DFT results

MS0 predicts that a Si atom occupying an As lattice site (site 3 of 4) in orthorhombic Ga6PAs4Sb (space group Pmm2) (1/8 substitution) has a substitution energy of 1.6 eV.
SevenNet-l3i5 (machine-learned potential) predicts that a neutral vacant P site in orthorhombic LaPSe (space group Pnma) (24-atom simulation cell, with respect to the elemental phases) has a formation energy of 0.6 eV.
GAM predicts that NbPtS2TeSe (space group P1) has a density of states within about 0.4 eV of the Fermi level of 0.500 states/eV per atom.
WC predicts that the (111) surface of Ti3Ga (space group Pm-3m) (9.2 Å film) has a work function of 4.0 eV.
r2SCAN predicts that the (010) orthorhombic copper(III) oxide surface (space group Fdd2) (t_film = 14.9 Å) has a surface energy of 1.4 J/m².
r2SCAN+D3(BJ) predicts that triclinic Y6RuI10 (space group P-1) has a calculated widest gap near the Fermi level of 1.450 eV and a calculated gap between filled and empty levels of 0.272 eV.
LDA predicts that the (101) tetragonal SrScAs surface (space group P4/nmm) (t_film = 11.6 Å) has a work function of 3.6 eV.
WC gives W substituting for Pd in PdAl (space group P213) (1 in 16) (remark: doubtful: it includes the strain energy of another functional's geometry) a substitution energy of 3.4 eV.